When Co$_2$CdSrF$_8$ (space group Cmmm, orthorhombic) is calculated with r²SCAN+U, the nearest neighbours (Co–F) is 1.99 Å, the nearest neighbours (Cd–F) is 2.22 Å and the nearest neighbours (Sr–F) is 2.36 Å.